Calculated properties

When a C dangling bond (backed by three C, a C on a Si site of the top layer) with added O near the interface of SiO2 on the polar faces of 4H-SiC (model 4) (1.1 Å into the 4H-SiC from interface 1, the Si face, (0001), of 4H-SiC against SiO2) is calculated with DFT-r2SCAN (remark: one site in one model; the site was built around H, so may be tight; a lower structure may be missing; the defect moves or rebonds away from this site; not checked against measurements), the energy change on passivation with the atomic chemical potential set by O₂ molecules and the Fermi level at the center of the 4H-SiC bandgap (negative if energy is released) is -1.85 eV and the passivation reaction energy (negative if exothermic) from H2O, releasing H2 (Fermi level at mid-gap of 4H-SiC) is 0.64 eV.
We ran DFT-HSE06 on an N vacancy with added O near the interface of Si₃N₄ on the polar faces of GaN (1.4 Å into the amorphous Si3N4 from interface 2, the N face, (000-1), of GaN against Si3N4) (remark: one site in one model; not checked against measurements) and found that its reaction energy ΔE of passivation by atom exchange with O₂ molecules, for a Fermi level in the middle of the GaN band gap (ΔE < 0 if exothermic) is -4.80 eV and its passivation reaction energy (negative if exothermic) from H2O, releasing H2 (Fermi level at mid-gap of GaN) is -2.19 eV.
When a Si dangling bond (backed by three O) with added O near the interface of SiO2 on Si(110) (4.3 Å into the amorphous SiO2 from interface 2) is calculated with HISS (remark: one site in one model; the site was built around H, so may be tight; a lower structure may be missing; not checked against measurements), the reaction energy ΔE for passivation with a reservoir of O₂ molecules (Fermi level in the middle of the silicon band gap, negative when exothermic) is -2.55 eV and the passivation energy E_pass (H₂O in, H₂ out, negative = exothermic) at midgap Fermi level of Si is 0.21 eV.
When an N vacancy with added O near the interface of SiO₂ on the polar faces of GaN (5.9 Å into the GaN from interface 2, the N face, (000-1), of GaN against SiO2) is calculated with HISS (remark: one site in one model; not checked against measurements), the reaction energy ΔE of passivation by atom exchange with O₂ molecules, for a Fermi level in the middle of the GaN band gap (ΔE < 0 if exothermic) is -5.61 eV and the passivation reaction energy (negative if exothermic) from H2O, releasing H2 (Fermi level at mid-gap of GaN) is -2.85 eV.